Simulation summary

orthorhombic In2NiLaSi (space group Imm2, orthorhombic), constrained to the LaPdIn2Si lattice by HISS → computed band gap Eg 0.0 eV
MgCu2SiSeTe3 (space group Cm), on the lattice of MgCu2SiSTe3 by hybrid DFT (HSE06) → computed band gap Eg 1.7 eV